Calculated properties

At the DFT (r2SCAN) level, Fe2NiB (I-4) (+1.5% uniaxial strain along [100]) shows a volume of 10 Å³ per atom.